Computed values

With PET-OMat-S (machine-learned potential), we obtain for Mg2Y3Au2AgIn (space group Amm2) (remark: doubtful: it relaxed to a cell whose proportions differ from the given one's by over 8%) a Voigt–Reuss–Hill shear modulus of 27.14 GPa, a Hill Young's modulus EH of 71.56 GPa, a ν_VRH of 0.318, a polycrystalline longitudinal elastic wave velocity vl of 3.703 km/s, a S-wave velocity of the polycrystalline material of 1.913 km/s and a Debye characteristic temperature from elastic data of 223.6 K.
With GGA-PBEsol, we obtain for MgNi4Ga3 (space group R-3m) (remark: without LO-TO splitting) a highest phonon wavenumber at q = 0 (without LO–TO splitting) of 325 cm^-1.